With r2SCAN, we obtain for tetragonal Zr₂SiAs₃ (space group P4̄m2) a free-carrier plasma energy without interband screening of 3.82 eV, a lowest bare plasma energy over all polarisations of 1.77 eV, a position of the lowest plasmon resonance of 18.77 eV, a solar-weighted absorptance of an optically thick sample of 48 %, a daylight transmittance of a 10 nm film of 23 % and a width of the energy range where the principal components of Re ε differ in sign of 0.00 eV.
With r2SCAN, we obtain for rhombohedral Ba₆Ca (space group R3̄m) a volume per atom of 62.0 Å3/atom.